{"compound": "full-Heusler GaMnCo2", "system": "neutral Mn vacancy, 32-site supercell, all Δμ = 0 relative to the elemental phases", "method": "DFT (r2SCAN)", "remark": "doubtful: it includes the strain energy of another functional's geometry", "defect formation enthalpy ΔHf [eV]": 2.87}
{"compound": "HfSTe", "space_group": "P21/m, #11", "system": "neutral Cu in an interstitial position, 24-site supercell, all Δμ = 0 relative to the elemental phases", "method": "r2SCAN+D3(BJ)+SOC", "remark": "doubtful: it includes the strain energy of another functional's geometry", "defect formation enthalpy ΔHf [eV]": 0.95}
{"compound": "Pb4SnSe2Te3", "space_group": "Imm2", "system": "neutral Te vacancy (site 3 of 3), 30-atom cell, from the pure elements", "method": "TM", "remark": "doubtful: it includes the strain energy of another functional's geometry", "defect formation enthalpy ΔHf [eV]": 2.18}
{"compound": "Zn8S3Se2Te3", "space_group": "Pm", "system": "neutral Te vacancy (site 2 of 3), 32-atom cell, from the pure elements", "method": "DFT (r2SCAN)", "remark": "doubtful: it includes the strain energy of another functional's geometry", "defect formation enthalpy ΔHf [eV]": 3.11}
{"compound": "Ir4TaCa2Si3", "space_group": "P-4m2, #115", "system": "neutral Si-on-Ir antisite (site 1 of 3), 30-site supercell, all Δμ = 0 relative to the elemental phases", "method": "r2SCAN+rVV10", "remark": "doubtful: it includes the strain energy of another functional's geometry", "defect formation enthalpy ΔHf [eV]": 2.25}
{"compound": "TaPt2S2Se4", "space_group": "P3m1", "system": "neutral Se vacancy (site 1 of 4), 36-atom cell, from the pure elements", "method": "rVV10", "defect formation enthalpy ΔHf [eV]": 1.55}
{"compound": "CuAg2PTe4", "space_group": "I-4, #82", "system": "neutral Kr in an interstitial position, 32-site supercell, all Δμ = 0 relative to the elemental phases", "method": "N12", "remark": "doubtful: it includes the strain energy of another functional's geometry", "defect formation enthalpy ΔHf [eV]": 1.98}
{"compound": "W3VTa2", "space_group": "P4/mmm, #123", "system": "neutral O in an interstitial position, 24-site supercell, all Δμ = 0 relative to the elemental phases", "method": "MS-B86bl", "remark": "doubtful: it includes the strain energy of another functional's geometry", "defect formation enthalpy ΔHf [eV]": 0.04}